Calculated properties

r²SCANh gives rhombohedral TiAlKO<sub>4</sub> (R3, #146) a calculated band gap of 5.8 eV.

r²SCAN+D3 predicts that triclinic N<sub>2</sub>S<sub>6</sub>Cl<sub>4</sub>O<sub>3</sub> (P1, #1) has a calculated direct gap E<sub>g</sub>^dir of 0.49 eV.

r2SCAN predicts that K2CrIr3As4 (C222) has a mass per unit volume of 7.64 g/cc, a formation energy ΔE<sub>cp</sub> relative to the most competing phases of 24 meV/atom, a cohesive energy (E<sub>coh</sub>) of 4.29 eV atom⁻¹ and a density of states at the Fermi energy of 0.33 per eV per atom.

r2SCAN gives monoclinic YKCs<sub>2</sub>F<sub>6</sub> (P2<sub>1</sub>/c, #14) a mass per unit volume of 4.02 g/cc and a cohesive energy (E<sub>coh</sub>) of 4.76 eV atom⁻¹.